First-principles data

r2SCAN+rVV10 gives ScSe2Tl (R-3m, rhombohedral) a ΔE_f of -1.46 eV atom⁻¹.
DFT (r2SCAN) predicts that Li2Cu5S5 (P3m1) has a ΔE_f of -0.55 eV atom⁻¹.
r2SCAN+rVV10 gives Pd3Rb8Sb8 (C2/m, monoclinic) a ΔE_f of -0.53 eV atom⁻¹.
DFT-PBE predicts that Ga2NiRu (Fm-3m, cubic) has a ΔE_f of -0.31 eV atom⁻¹.
DFT (r2SCAN) predicts that AcAg2As4La (Cm, monoclinic) has a ΔE_f of -0.93 eV atom⁻¹.
DFT-PBE gives Ni3O4Zn (C2/m, monoclinic) a ΔE_f of -0.77 eV atom⁻¹.
DFT-PBE gives Cs2TeO3 (cesium tellurite) (P-3m1, trigonal) a ΔE_f of -1.47 eV atom⁻¹.
DFT (r2SCAN) predicts that EuTl3 (Pm-3m, cubic) has a ΔE_f of -0.34 eV atom⁻¹.
r2SCAN+rVV10 predicts that C4F2O2Tl (P-1, triclinic) has a ΔE_f of -0.90 eV atom⁻¹.
DFT (r2SCAN) predicts that Ba3Mn2Ni4As6 (I4/mmm) has a ΔE_f of -0.82 eV atom⁻¹.
DFT (r2SCAN) predicts that N2SnSr (P3m1, trigonal) has a ΔE_f of -0.23 eV atom⁻¹.
DFT (r2SCAN) gives Os2Sc7Te2 (Imm2, orthorhombic) a ΔE_f of -0.73 eV atom⁻¹.